Calculated properties

Sc3ZrZn8 in P3m1 was studied in DFT (r2SCAN), where its Sc-3d N(EF) per eV per Sc atom equals 1.16, its Zr-4d N(EF) per eV per Zr atom equals 1.09 and its Zn-3d N(EF) per eV per Zn atom equals 0.014.
Within DFT (r2SCAN), Ca2Sr in P4/nmm, No. 129 is found to have a spontaneous magnetization of 0.032 T and a spin polarisation P(EF) of -20 %.
Cu3Pt2Y in Imm2, No. 44 was studied in DFT (r2SCAN), where its interband ε2 at 0.5 eV equals 17, its interband ε2 at 0.75 eV equals 28, its interband ε2 at 1 eV equals 55, its interband ε2 at 1.25 eV equals 47, its interband ε2 at 1.5 eV equals 32 and its interband ε2 at 2 eV equals 24.
Within r2SCAN+U, BiMn2O2(PO4) in Pnma is found to have a b-axis hole effective mass of 1.1 m_0 and a hole effective mass along the c axis of 4.2 m_0.